With hybrid DFT (HSE06), we obtain for a missing B atom (V_B) in zincblende BN (charge 0, spin 3/2, about Td symmetry) an integrated spin density summed over all B sites of -0.05 electrons and an integrated spin density summed over all N sites of 3.04 electrons.

With r²SCAN on HSE06 geometries, we obtain for the B–Cr complex (B_Si–Cr_i) in Si-I (charge 0, spin 5/2, about C3v symmetry) an integrated spin density summed over all B sites of 0.08 electrons, an integrated spin density summed over all Cr sites of 3.59 electrons and an integrated spin density summed over all Si sites of 1.33 electrons.

With PBEsol on HSE06 geometries, we obtain for the B–O complex (B_Si–O_N) in β-Si3N4 (charge -1, spin 1/2, on the N site with 3 Si at a mean 1.74 Å, about C1 symmetry) (remark: this charge is never the stable one) an integrated spin density summed over all B sites of 0.44 electrons, an integrated spin density summed over all N sites of 0.27 electrons, an integrated spin density summed over all O sites of 0.01 electrons and an integrated spin density summed over all Si sites of 0.28 electrons.

With DD-PBE0 on HSE06 geometries, we obtain for the B–Sn complex (B_Si–Sn_Si) in α-quartz SiO2 in No. 154 (charge 0, spin 1/2, about C1 symmetry) an integrated spin density summed over all B sites of -0.02 electrons, an integrated spin density summed over all O sites of 1.02 electrons, an integrated spin density summed over all Si sites of 0.00 electrons and an integrated spin density summed over all Sn sites of 0.00 electrons.

With PBEsol on HSE06 geometries, we obtain for the B–O complex (B_C–O_C) in 4H-SiC (4H polytype, charge 0, spin 1/2, on the hexagonal site of C and the quasi-cubic site of C, about Cs symmetry) an integrated spin density summed over all B sites of 0.01 electrons, an integrated spin density summed over all C sites of 0.23 electrons, an integrated spin density summed over all O sites of 0.10 electrons and an integrated spin density summed over all Si sites of 0.67 electrons.